According to PBE, a substitutional Sc atom (Sc_Ti) (14-fold site) in Ti (space group No. 65) (+3% (10-10) epitaxial strain, dopant fraction 1/36) has an average DOS within approximately ±0.4 eV of the Fermi level of 1.208 states/eV per atom. According to r2SCAN, Te-site Sb (Sb_Te) in AgAlTe2 (space group No. 166) (1 of 14 replaced) has an average DOS within approximately ±0.4 eV of the Fermi level of 0.326 states/eV per atom. According to PBEsol, a neutral vacancy on the Hf sublattice (V_Hf) in HfTiSi4 (space group No. 11) (24-atom supercell) has an average DOS within approximately ±0.4 eV of the Fermi level of 0.300 states/eV per atom. At the r2SCAN level, a neutral vacancy on the Si sublattice (V_Si) (next to 5 Si and 5 Ta) in Ta3Ge2Si4 (space group No. 5) (27-atom supercell) shows an average DOS within approximately ±0.4 eV of the Fermi level of 0.292 states/eV per atom. At the r2SCAN+SOC level, SnTe2 (space group No. 141) shows an average DOS within approximately ±0.4 eV of the Fermi level of 0.535 states/eV per atom. According to r2SCAN, N-site Si (Si_N) (site 1 of 2) in Ga5N2P2As (space group No. 8) (1 of 6 replaced) has an average DOS within approximately ±0.4 eV of the Fermi level of 0.109 states/eV per atom. At the revPBE level, a neutral vacancy on the Ge sublattice (V_Ge) (next to 3 Pb and 1 Si) in PbSiGe2 (space group No. 160) (28-atom supercell) shows an average DOS within approximately ±0.4 eV of the Fermi level of 0.245 states/eV per atom. At the PBEsol level, N substituting for C (site 1 of 2) in HfMoC (space group P31m) (1 in 9) shows an average DOS within approximately ±0.4 eV of the Fermi level of 0.488 states/eV per atom. At the PBEsol level, N-site C (C_N) (next to 4 Hf and 2 Zr) in HfZr2N3 (space group No. 139) (doped with 16.7% carbon) shows an average DOS within approximately ±0.4 eV of the Fermi level of 0.289 states/eV per atom. According to LDA, AuInSn2 (space group No. 99) has an average DOS within approximately ±0.4 eV of the Fermi level of 0.457 states/eV per atom. According to LDA, LuIn3 (space group No. 221) (remark: doubtful) has an average DOS within approximately ±0.4 eV of the Fermi level of 0.364 states/eV per atom. According to PBE+D3(BJ), beta-LiPb (space group No. 221) has an average DOS within approximately ±0.4 eV of the Fermi level of 0.335 states/eV per atom. At the optB88-vdW level, TaSi (space group Fm-3m) shows an average DOS within approximately ±0.4 eV of the Fermi level of 0.598 states/eV per atom. At the GFN1-xTB (tight binding) level, NbMo2S6 (space group No. 8) shows an average DOS within approximately ±0.4 eV of the Fermi level of 0.511 states/eV per atom, a modulus of rigidity (Hill average) of 22.78 GPa, a Young's modulus (Voigt–Reuss–Hill average) of 59.35 GPa, a max. Γ phonon freq. (computed cell) of 379.4 1/cm and a Poisson's ratio from the Hill-averaged bulk and shear moduli of 0.303. According to PBE, Ti-site Nb (Nb_Ti) in LaTiSi2 (space group No. 26) (doped with 12.5% niobium) has an average DOS within approximately ±0.4 eV of the Fermi level of 0.777 states/eV per atom. At the PBE level, C-site O (O_C) (next to 5 Ta) in Ta3NbC4 (space group No. 187) (1 of 16 replaced) shows an average DOS within approximately ±0.4 eV of the Fermi level of 0.441 states/eV per atom. According to LDA, Pt-site Pb (Pb_Pt) in L12 Fe3Pt (1 of 8 replaced) has an average DOS within approximately ±0.4 eV of the Fermi level of 1.290 states/eV per atom, a spin polarization around the Fermi energy of -15.75 %, a total magnetic moment per cell of 59.53 μB and a maximum local spin moment of 2.387 μB. According to rSCAN, C38-type MnAlGe has an average DOS within approximately ±0.4 eV of the Fermi level of 0.349 states/eV per atom, a spin polarization around the Fermi energy of 23.54 % and a maximum local spin moment of 2.279 μB. In the lab, it shows an ordered moment of 1.7 μB (Cu2Sb type, for Mn, M(I) site). At the r2SCAN level, body-centered cubic Nb shows an average DOS within approximately ±0.4 eV of the Fermi level of 1.338 states/eV per atom. At the PBE level, Au substituting for Ta in Ta (space group Im-3m) (1 in 32) shows an average DOS within approximately ±0.4 eV of the Fermi level of 1.176 states/eV per atom. At the rSCAN level, Hf2SiAs3 (space group No. 115) shows an average DOS within approximately ±0.4 eV of the Fermi level of 0.277 states/eV per atom. According to GFN1-xTB (tight binding), a neutral vacancy on the Mo sublattice (V_Mo) in TiMoSe4 (space group No. 187) (24-atom supercell) (remark: doubtful: it relaxed to a cell whose proportions differ from the given one's by over 8%) has an average DOS within approximately ±0.4 eV of the Fermi level of 0.872 states/eV per atom. At the r2SCAN level, Sn3Ge (space group No. 115) shows an average DOS within approximately ±0.4 eV of the Fermi level of 0.072 states/eV per atom and an enthalpy of mixing ΔH_mix with respect to pure Fd-3m germanium and Fd-3m tin of 40.44 meV/atom. At the PBE level, Ta-site Ti (Ti_Ta) in TaMoCo3Ni3 (space group No. 38) (1 of 4 replaced) shows an average DOS within approximately ±0.4 eV of the Fermi level of 0.793 states/eV per atom. According to rev-vdW-DF2, Zr-site Sb (Sb_Zr) in HfZrTiSe6 (space group No. 156) (1 of 4 replaced) has an average DOS within approximately ±0.4 eV of the Fermi level of 0.265 states/eV per atom. According to r2SCAN+D3(BJ), Nb2W2MoS10 (space group No. 8) has an average DOS within approximately ±0.4 eV of the Fermi level of 0.332 states/eV per atom. At the PBEsol level, As substituting for S in Na4CaCS (space group P-6m2) (1 in 4) shows an average DOS within approximately ±0.4 eV of the Fermi level of 0.244 states/eV per atom. According to vdW-DF-cx, HfTiMo2Si4 (space group No. 6) has an average DOS within approximately ±0.4 eV of the Fermi level of 0.674 states/eV per atom. At the PBEsol level, neutral N in an interstitial position (N_i) in AuAg (space group No. 166) (32-atom supercell) (remark: doubtful) shows an average DOS within approximately ±0.4 eV of the Fermi level of 0.320 states/eV per atom. At the vdW-DF level, a neutral vacancy on the C sublattice (V_C) (next to 1 Si) in GeSi3C3Sn (space group No. 156) (32-atom supercell) shows an average DOS within approximately ±0.4 eV of the Fermi level of 0.128 states/eV per atom. At the r2SCAN level, a neutral Ni-on-Al antisite (Ni_Al) (next to 10 Al and 2 Ni) in NiAl5 (space group No. 10) (36-atom supercell) shows an average DOS within approximately ±0.4 eV of the Fermi level of 0.354 states/eV per atom. According to rVV10, a neutral vacancy on the N sublattice (V_N) in perovskite Sc3AlN (40-atom supercell) has an average DOS within approximately ±0.4 eV of the Fermi level of 0.538 states/eV per atom.